DFT results

Compound  Symmetry  Case  Functional  Remark  Result
H/Si(110) at a coverage of one H on every top-layer Si atom  -  etch step (*Si)(*SiH)SiF2 + HF(g) → (*SiH)SiF3 + *SiH (HF breaking the Si-Si back bond; once the site has reacted with 1 HF), cell area 1.25 nm²  r2SCAN+rVV10  its k-points omit Γ, so the gap may be too wide  slab HOMO energy vs. vacuum before the reaction step -5.50 eV; energy of the lowest unoccupied state of the initial slab, referenced to vacuum -3.45 eV
gaseous AlMe3(PH3)⁺  -  doublet, cation of: trimethyl(phosphine)aluminium  ωB97X-D3(BJ)  -  Hirshfeld atomic charge of Al 0.51 e; min. Hirshfeld charge per Me ligand -0.10 e; q_max (Hirshfeld, single CH3 ligand) 0.26 e; Hirshfeld partial charge on the phosphine ligand 0.43 e; Hirshfeld atomic spin population of aluminum 0.13; minimum Hirshfeld spin population on a single methyl ligand 0.05
corundum (Al2O3)  -  O-site P, total magnetic moment 1 μB for q = +2 and 0 μB for q = +1, metastable configuration at q = +1  r2SCAN + one-dimensional multiphonon theory with HSE06 coupling  one charge is never the lowest (negative U); depends on where the coupling is taken; such values missed their lab check badly, and real capture can be far faster  direct multiphonon hole capture cross-section at 300 K, charge state +1 8.1e-20 cm²
the reaction Ru(EtCp)2* → Ru(cyclo[C(CH2CH2)CHCHCHCH])(EtCp)* + H* on Ru(10-11)  -  -  optB88-vdW//rev-vdW-DF2  the same calculation in rev-vdW-DF2 missed its lab check  forward barrier E_a,fwd, referenced to the adsorbed reactant 0.86 eV; apparent activation energy relative to the gas-phase reactant -0.74 eV
monoclinic HfO2  #14  O-site N, defect charge +2, S = 1/2, O position (3 × Hf, d_avg = 2.08 Å), ~C1 point symmetry  HSE06  -  sum of Hf atomic spin populations 0.01 electrons; sum of N atomic spin populations 0.78 electrons; sum of O atomic spin populations 0.21 electrons
structurally rearranged OH-functionalized amorphous SiO2 that has adsorbed 4.1 HCl molecules per square nanometer  -  1.45 nm² supercell  RPBE//r2SCAN+rVV10  a rebuilt layer, which a real surface needn't reach; one patch of a glass that a learned potential made  shift of the vacuum level from the unmodified surface, relative to the potential deep in the slab 0.56 eV
ZrCl4 on a (2×1)-O overlayer at threefold hollows on W(110), θ_O = 1/2 ML  -  associative (non-dissociative) adsorption at 0.88 nm⁻²  rev-vdW-DF2  not checked against measurements; at best metastable, as a reacted form is lower in r2SCAN+rVV10  energy of adsorption, negative when adsorption is favorable -1.92 eV
aqueous cleavage of the Si-N bond of Si(NH2)2F-NHSiH3 (a cluster model of silicon nitride) by acetic acid  -  with 3 extra explicit water molecules and 1 M etchant, via an associative route  ωB97M-V/SMD//B3LYP-D4  this method missed its lab check  IM3 adduct electronic energy (vs. free reactants) -118.0 kJ/mol; electronic energy of the fourth transition state relative to the separated reactants (Si-O forms) -94.6 kJ/mol; relative electronic energy of intermediate 4 (adduct, separated reactants = 0) -129.3 kJ/mol; electronic energy of the fifth transition state relative to the separated reactants (H transfer) -88.0 kJ/mol; ΔE_elec of the adduct Int5 relative to infinitely separated reactants -88.6 kJ/mol; electronic energy of the sixth transition state relative to the separated reactants (H transfer) -79.3 kJ/mol
B- and P-doped silica glass with B:P:Si = 3:2:14 (simulated as Si28B6P4O75)  -  reaction Si-O + H2 → Si-H + H-O of one molecule with one Si-O bond, single typical site, bond length 1.62 Å, target Si coordination: 4 O, leaving O coordination: 2 Si, bond angle at O: 136°, evaluated for the reaction product  r2SCAN+rVV10  the glass is a bond-switching model  distance between the attacked Si and the leaving O 2.77 Å; d(Si–H) between the attacked atom and the attacking atom from the molecule 1.46 Å; d(H_attacking–H_transferred) 3.06 Å; interatomic distance between the departing O and the migrating H 0.97 Å
spinel Co2CuS4  -  relaxed using the r2SCAN functional  r2SCAN + Boltzmann transport with a constant relaxation time  this method missed its lab check on Hall coefficients for a constant mean free path  ordinary low-field Hall coefficient R_H at 295 K (negative for electrons) 4.91 ×10⁻¹⁰ m³/C
substrate-free ZrO2 film with a thickness of 8 cation layers, cut parallel to the (111) plane of the polar Pca21 crystal  -  in-plane variable-cell relaxation, area A taken as cut, bare surfaces, polar axis ∥ [001]  r2SCAN+rVV10  not checked against measurements  average Bader charge on the cations of cation plane 7, counting from the surface with positive polarization charge 2.69 e; average Bader charge on the cations of cation plane 8, counting from the surface with positive polarization charge 2.65 e
dissociative attachment of a free electron to InHFCl (gas phase, products InHF⁻ and Cl)  -  -  r2SCAN-D4//ωB97X-D3(BJ)  not checked against measurements  thermodynamic energy threshold E_thr at 0 K 1.97 eV
N on O's site in amorphous In-Ga oxide (In:Ga = 1:5)  -  at an O site originally bonded to Ga at 1.89 Å, Ga at 1.93 Å, Ga at 2.06 Å, Ga at 2.28 Å  r2SCAN  a learned potential made the glass; not checked against measurements, and a related check on crystals missed; a single hole may be bound too weakly; one site in one model  acceptor level (−/0) below E_c 1.09 eV; acceptor level (−/0) above E_v 0.92 eV
cristobalite-like GeSe2  #122  Si interstitial, at the chemical-potential limit giving the lowest formation energy, Δμ(Si) = -0.67 eV (elemental reference)  r2SCAN+rVV10 with HSE06 band edges  a lower state may be missing; not checked against measurements  formation energy at the VBM for charge state +2 0.84 eV; formation energy at the VBM for charge state +1 1.63 eV; formation energy at the VBM for charge state 0 2.67 eV; formation energy at the VBM for charge state -1 4.05 eV; formation energy at the VBM for charge state -2 5.69 eV; formation energy at the VBM for charge state -3 8.25 eV
Σ51 (551)[1-10] symmetric tilt grain boundary in rock-salt TiN  -  -  RPBE  not checked against measurements  grain boundary formation energy 1.855 J/m^2
gas-phase reaction AsH2(CF3) → AsH2 + CF3  -  -  ωB97M(2)//PBE0-D3(BJ)  -  BDE at 298 K 271.0 kJ/mol